First-principles data

According to SevenNet-0 (machine-learned potential), C1 Ga2 N1 Ti4 [P-3m1, #164] has a volume of 13.5 Å³ per atom.

According to PET-MAD-S 1.6 (machine-learned potential), TaVSe5 [I4mm] has a volume of 37.0 Å³ per atom.